disodium metasilicate in Cmc2$_1$, #36 was studied in DFT-r2SCAN, where its shortest Si–O distance equals 1.60 Å and its shortest Na–O distance equals 2.29 Å. Al$_8$Cr$_4$Yb in I4/mmm, #139 was studied in DFT-r2SCAN, where its shortest Cr–Cr bond length equals 2.60 Å, its shortest Cr–Al distance equals 2.61 Å and its shortest Yb–Al distance equals 3.13 Å. Within r2SCAN+U, Ni$_3$O$_8$Zn$_2$ in C2/m, #12 is found to have a shortest Ni–O distance of 1.83 Å and a shortest Zn–O distance of 1.93 Å. InO$_4$W in P2$_1$/c, #14 was studied in r2SCAN+U, where its shortest W–O distance equals 1.95 Å and its shortest In–O distance equals 2.12 Å.